DFT results

## palladium (Pd) (Fm-3m), N at a vacancy trap site, N neighboring 5 Pd, incl. vacancy formation, μ_N from N2(g)
r²SCAN+rVV10 on rescaled r²SCAN geometries results
remark: not checked against measurements; run without spin, though r2SCAN would give the crystal moments
heat of solution without zero-point correction: 2.19 eV
solution energy E_sol with r²SCAN ZPE: 2.21 eV

## phosphosilicate glass with one P to eight Si (modelled as Si32P4O74), one Cl2 molecule, at one cell's lowest site, centred 3.14 Å from the nearest atom of the undisturbed glass, closest contact Cl to O 2.94 Å
rev-vdW-DF2 on r²SCAN+rVV10 geometries results
remark: not checked against measurements; the glass is a bond-switching model
solution energy E_sol (gas-phase reference, negative = bound): -0.42 eV

## low-k organosilicate glass (SiCOH) with a 2:3 CH3:Si ratio (Si27C18O45H54 supercell), one Xe atom, most stable site in a single supercell, center 3.21 Å from the nearest unperturbed host atom, shortest guest–host distance d(Xe–H) = 3.30 Å
PBE0-D3(BJ) on r²SCAN+rVV10 geometries results
remark: not checked against measurements; the glass is a bond-switching model
solution energy E_sol (gas-phase reference, negative = bound): -0.33 eV

## NiAl (Pm-3m), interstitial F, most stable site, F next to 2 Al and 2 Ni, F taken from HF with release of H2
RPBE on rescaled r²SCAN geometries results
remark: not checked against measurements
heat of solution without zero-point correction: 3.09 eV
solution energy E_sol with r²SCAN ZPE: 3.05 eV

## gallium interstitial in amorphous AlN, charge state q = +3, electron chemical potential at midgap, average over the cells' most stable sites
r²SCAN+rVV10 on r²SCAN geometries results
remark: not checked against measurements; a learned potential made the glass
formation energy in the Ga-rich limit (bulk Ga reference): 2.19 eV
E_sol vs. isolated Ga atom: -0.84 eV

## nickel monosilicide (NiSi) (Pnma), point defect Pd_Ni
optB86b-vdW on r²SCAN geometries results
remark: not checked against measurements
heat of solution of palladium (references: bulk Pd and bulk Ni): 0.22 eV

## TiAl3 (I4/mmm), interstitial C, most stable site, C next to 4 Al and 2 Ti, C taken from diamond
r²SCAN+rVV10 on rescaled r²SCAN geometries results
remark: not checked against measurements
heat of solution without zero-point correction: 0.37 eV

## magnesium interstitial in amorphous Ta36Si14N50, largest interstitial voids as initial sites, relaxed, arithmetic mean over sites
RPBE on r²SCAN geometries results
remark: not checked against measurements; a learned potential made the glass; the glass settled further at some sites
formation energy in the Mg-rich limit (bulk Mg reference): -0.54 eV